Simulation summary

1. A-type La2O3, oxygen divacancy (V_O–V_O), charge +1, spin 1/2, on the O site with 6 La at a mean 2.73 Å and the O site with 4 La at a mean 2.39 Å, about Cs symmetry, nucleus: La with 6 O at 2.32 to 2.76 Å, 6.82 Å from the atom with the most spin, mean of 2 alike: hybrid DFT (HSE06) (remark: hardly checked against measurements for such a metal; the orbital term is left out, and may be large; the isotropic part lacks core polarization) smallest-magnitude principal value of the ¹³⁹La hyperfine tensor 94.1 MHz, intermediate-magnitude principal value of the ¹³⁹La hyperfine tensor 95.1 MHz, ¹³⁹La A-tensor principal component (largest in magnitude) 142 MHz